Compound & Symmetry & System & Theory & Remark & Result \\
\hline
Ag$_2$GaInO$_4$ & P$\bar{3}$m1, No. 164 & Si substitutional on Ga (SiGa) & r2SCAN with HSE06 band edges & - & (1+/0) CTL above the VBM 1.70 eV; (1+/0) CTL below the CBM 0.05 eV \\
Ba$_3$N$_8$O$_6$P$_6$ & P$\bar{3}$, No. 147 & C substitutional on N (CN), Wyckoff 2d, x = 1/3, y = 2/3, z = 0.57, equilibrium with the decomposition phases & r2SCAN with HSE06 band edges & further charges may be stable & defect formation enthalpy with the Fermi energy at midgap 0.33 eV \\
double perovskite InIrO$_6$Sr$_2$ & - & (011) surface plane, terminated by half a layer of In over O, from the bulk band edges & HSE06 & - & ionisation energy 5.21 eV \\
Y$_{0.875}$Ca$_{0.125}$TiO$_3$ & Pnma, No. 62 & random solid solution & r2SCAN+U & - & volume per atom 11.6 Å3/atom \\
B$_2$C$_2$Mg & Cmce, No. 64 & (001) surface plane, terminated by half a layer of Mg over BC$_3$, B$_6$C$_2$ and BC$_3$, from the bulk band edges & HSE06 & - & ionisation energy 3.74 eV \\
rock salt magnesium sulfide & - & (210) surface plane, terminated by MgS over MgS, from the bulk band edges & r2SCAN & - & ionisation energy 5.74 eV \\
Au$_3$GeSr & P4/nmm, No. 129 & (100) surface plane, terminated by half a layer of SrAuGe over 2 Au & r2SCAN & - & workfunction 3.64 eV \\
silicon (Si) & - & interstitial Co (Co$_\text{i}$) diffusion, q=+1, unpaired electrons: 2 & HSE06 & - & three-dimensional diffusion barrier 0.70 eV \\
o'-phosphorus pentoxide & Pnma, No. 62 & Li interstitial defect (Li$_\text{i}$), growth conditions giving the lowest defect formation energy & r2SCAN+rVV10 with HSE06 band edges & - & defect formation enthalpy with the Fermi energy at midgap 1.06 eV \\
Hf$_2$MgO$_5$ & Cmcm, No. 63 & (110) surface plane, terminated by 2 O over O, from the bulk band edges & HSE06 & - & ionisation energy 7.75 eV \\
Cu2MgO4 & I41/a & Cl on O's site & HSE06 & - & (1+/0) CTL above the VBM 1.65 eV; (1+/0) CTL below the CBM 0.47 eV \\
Au$_2$F$_8$Mg & P2$_1$/c, No. 14 & S substitutional on F (SF), site multiplicity 4, Wyckoff letter e, coordinates 0.43 0.7 0.28 & HSE06 & - & (1+/0) CTL above the VBM 1.71 eV; (1+/0) CTL below the CBM 2.47 eV; (0/1-) CTL above the VBM 3.65 eV; (0/1-) CTL below the CBM 0.53 eV \\